P-31m Li2ZrF6(10-11) on C2/c BiVO4(110) / r2SCAN+rVV10 / separation work 0.608 J m-2 / smallest cross-interface atomic separation 2.17 Å / interface dipole Δ 1.98 eV
MgTiO3 (0001) [R-3] on a TeO3 (0001) [R-3c] substrate / r2SCAN+rVV10 / separation work 2.96 J m-2 / smallest cross-interface atomic separation 1.87 Å / interface dipole Δ -2.90 eV
BN (0001) [P6_3/mmc] on a SrZn2As2 (0001) [P-3m1] substrate / r2SCAN+rVV10 / separation work 0.419 J m-2 / smallest cross-interface atomic separation 2.92 Å / interface dipole Δ -0.865 eV
Ta(110) on HfO2(001) (baddeleyite structure) / r2SCAN+rVV10 (remark: this method failed a lab check: a work of adhesion's change between two substrates) / ideal work of separation (W_sep) 2.44 J m-2 / work of adhesion Wad (at most 2γ_metal) 2.44 J m-2 / contact angle θ 98.4 degrees
P2/c ScTaO4(110) on Ia-3 Y2O3(110) / r2SCAN+rVV10 / separation work 2.70 J m-2 / smallest cross-interface atomic separation 1.97 Å / interface dipole Δ 2.12 eV
Fm-3m SrF2(111) on I4/mmm Ba2ZrO4(001) / r2SCAN+rVV10 / separation work 0.430 J m-2 / smallest cross-interface atomic separation 2.67 Å / interface dipole Δ 0.628 eV
GaN (10-10) [P6_3mc] on a Si2N2O (110) [Cmc2_1] substrate / r2SCAN+rVV10 / separation work 1.64 J m-2 / smallest cross-interface atomic separation 1.83 Å / interface dipole Δ -0.949 eV
Pt (111) [Fm-3m] on a WP2 (111) [Cmc2_1] substrate / r2SCAN+rVV10 / separation work 3.63 J m-2 / smallest cross-interface atomic separation 2.20 Å / contact potential difference (CPD) 1.20 eV
ScF3 (110) [Pm-3m] on a MoO3 (100) [Pnma] substrate / r2SCAN+rVV10 / separation work 0.374 J m-2 / smallest cross-interface atomic separation 2.39 Å / interface dipole Δ 0.668 eV
PtCoO2 (0001) [R-3m] on a NdSb (100) [Fm-3m] substrate / r2SCAN+rVV10 / separation work 3.76 J m-2 / smallest cross-interface atomic separation 2.55 Å / contact potential difference (CPD) 1.32 eV
TeO3 (0001) [R-3c] on a MoSe2 (0001) [P6_3/mmc] substrate / r2SCAN+rVV10 / separation work 0.770 J m-2 / smallest cross-interface atomic separation 1.67 Å / interface dipole Δ 3.04 eV
TaN (10-10) [P-6m2] on a ZnTe (110) [F-43m] substrate / r2SCAN+rVV10 (remark: this method failed a lab check: work of separation) / separation work 0.440 J m-2
TiAl (001) [P4/mmm] on a Zr3Te (110) [I-4] substrate, coincidence cell 3 / r2SCAN+rVV10 / separation work 3.92 J m-2 / smallest cross-interface atomic separation 2.49 Å / contact potential difference (CPD) 1.05 eV
Ti (0001) [P6_3/mmc] on a 4H SiC (0001)A substrate, coincidence cell 3 / r2SCAN+rVV10 (remark: this method failed a lab check: work of separation) / separation work 7.17 J m-2
BiOCl (001) [P4/nmm] on a Cu2CdSnS4 (001) [I-42m] substrate / r2SCAN+rVV10 / separation work 0.416 J m-2 / smallest cross-interface atomic separation 2.84 Å / interface dipole Δ -0.124 eV
Nb3Sn (100) [Pm-3n] on a Nb3Te (100) [Pm-3n] substrate / r2SCAN+rVV10 / separation work 4.90 J m-2 / smallest cross-interface atomic separation 2.66 Å / contact potential difference (CPD) 0.324 eV